{"compound": "Cd7P10", "space_group": "Fdd2", "method": "r2SCAN shifted to the HSE06 gap", "index of refraction for a-polarized light (589 nm)": 3.99, "b-axis refractive index at 589 nm": 3.94, "index of refraction along c at a wavelength of 589 nm": 3.95}